Simulation summary

crystal	case	functional	remark	result
amorphous In-Ga-O with In:Ga = 1:5	Ga atom (bonded to 5 O at 1.83 to 2.19 Å), defect-free, quenched sample 3	DFT (r2SCAN)	such values missed their lab check; a learned potential made the glass	⁷¹Ga NMR quadrupolar coupling parameter C_Q 18.2 MHz; asymmetry parameter η of the electric field gradient tensor 0.73
amorphous In-Ga-O with In:Ga = 1:2	Ga atom (bonded to 4 O; 3.72 Å from the defect) at interstitial H (charge -1; as H on metal; nearest metals Ga at 1.8 Å, In at 2.1 Å, In at 2.4 Å, In at 3.3 Å and Ga at 3.5 Å)	LAK on r2SCAN geometries	such values missed their lab check; a learned potential made the glass; usually not the lowest form at this charge; includes a lasting rearrangement of the glass	⁷¹Ga NMR quadrupolar coupling parameter C_Q 22.9 MHz
amorphous Ga2O3 (a-Ga2O3)	Ga atom (bonded to 5 O; to 4 O without the defect; 2.84 Å from the defect) at an O vacancy (charge 0; the missing O was bonded to 3 Ga; nearest metals Ga at 1.4 Å, Ga at 1.5 Å, Ga at 2.8 Å, Ga at 3.2 Å and Ga at 3.3 Å)	DFT (r2SCAN)	such values missed their lab check; a learned potential made the glass	⁷¹Ga NMR quadrupolar coupling parameter C_Q 19.1 MHz; asymmetry parameter η of the electric field gradient tensor 0.73
amorphous Ga-Zn-O with Ga:Zn = 5:1	Ga atom (bonded to 5 O; 3.70 Å from the defect) at an O vacancy holding one H (charge -1; as H on metal; the missing O was bonded to 3 Ga and 1 Zn; nearest metals Ga at 1.6 Å, Ga at 1.7 Å, Ga at 2.3 Å, Zn at 2.6 Å and Ga at 3.4 Å)	HSE06 on r2SCAN geometries	such values missed their lab check; a learned potential made the glass; metals trap two of the electrons	⁷¹Ga NMR quadrupolar coupling parameter C_Q 21.2 MHz